First-principles data

formula	case	method	remark	result
step in which adsorbed MoF5 and adsorbed H react to give adsorbed MoF4 and adsorbed HF on Mo(110)	-	optB88-vdW//rev-vdW-DF2	this method puts whole depositions too far uphill	reaction energy relative to isolated adsorbed species, without coadsorbate interactions 1.09 eV
surface reaction CH3C(CH)CHC(C)CH2_ads → CH3C(C)CHC(C)CH2_ads + H_ads on single-crystal Ru(10-15)	-	r2SCAN+rVV10//rev-vdW-DF2	not checked against measurements	reaction energy relative to isolated adsorbed species, without coadsorbate interactions -1.08 eV
non-crystalline SiO2 with 4.1 surface OH groups per square nanometer	reaction C4H10O3P* + H* → BuPO3H2 at a full inhibitor layer of butylphosphonic acid (bound by BuPO3H2 + OH* → PC4H10O3* + H2O; 3.4 per nm²), 1.45 nm² supercell	rev-vdW-DF2//r2SCAN+rVV10	r2SCAN+rVV10 missed its lab check on layers' densities and losses; one patch of a glass that a learned potential made; other bonds change too; the slab has a lower form	reaction energy excluding product desorption 0.87 eV; reaction energy with products at infinite separation 3.46 eV; desorption energy E_des of the gas-phase product 2.59 eV
Cu2O(100) with a bridging OH density of 5.6 nm⁻², as a model of the native oxide on Cu	reaction AlMe2(OiPr) → AlMe(OiPr)* + Me* (AlMe2(OiPr) = isopropoxodimethylaluminium), 1.43 nm² supercell	optB88-vdW//r2SCAN+rVV10	not checked against measurements	energy change from isolated reactants to adsorbed products, surface annealed -1.52 eV